DFT results

- Hf2Se3Te (Cm), P3m1 order: PBE0 (remark: doubtful: it includes the strain energy of another functional's geometry) relative energy E_rel (reference: P21/m ordering) -1.227 meV per atom
- BiSbTe3 (Cm, #8): HSE06 (remark: doubtful: it includes the strain energy of another functional's geometry) relative energy E_rel (reference: P21/m ordering) 2.159 meV per atom
- Pt2SSe3 (P-1, #2): LDA (remark: doubtful: it includes the strain energy of another functional's geometry) relative energy E_rel (reference: P21/m ordering) 1.223 meV per atom
- Zr2TiN3 (P2/m, #10): LDA (remark: doubtful: it includes the strain energy of another functional's geometry) relative energy E_rel (reference: P21/m ordering) 11.99 meV per atom
- Ta3VC4 (C2/m, #12), C2/m atomic arrangement: LDA (remark: doubtful: it includes the strain energy of another functional's geometry) relative energy E_rel (reference: P21/m ordering) -2.139 meV per atom